{"compound": "stepped Si(001)-(2×1) with rebonded SB steps, H-terminated except at the reaction site", "system": "reaction CH3* + H* → CH4(g) (recombinative desorption) at two neighbouring rebonded atoms at a step's foot (Si-CH3 and Si-H), 4.73 nm² cell", "method": "transition-state theory on HSE06-D3(BJ)//r²SCAN+rVV10", "remark": "r2SCAN+rVV10 missed its lab check on barriers; a state with two lone dangling bonds may have a lower, spin-polarized form", "log10 k (k in s⁻¹) at 400 °C": -9.1, "log10 k (k in s⁻¹) at 600 °C": -4.0, "log10 k (k in s⁻¹) at 800 °C": -0.7, "log10 k (k in s⁻¹) at 1000 °C": 1.5}
{"compound": "a-SiO2 surface, OH coverage 4.1 nm⁻²", "system": "reaction O-SiH(NMe2)2* → O-SiH(NMeCH2)* + HNMe2 (hydrogen transfer between ligands; following O-H* + SiH(NMe2)3 → O-SiH(NMe2)2* + HNMe2; the grafted Si is bonded to one O of the surface), 1.45 nm² cell", "method": "transition-state theory on ωB97M-V//r²SCAN+rVV10", "remark": "not checked against measurements; one patch of a glass that a learned potential made; the products lie above the transition state", "log10 k (k in s⁻¹) at 100 °C": -21.1, "log10 k (k in s⁻¹) at 200 °C": -13.8, "log10 k (k in s⁻¹) at 300 °C": -9.1, "log10 k (k in s⁻¹) at 400 °C": -5.7}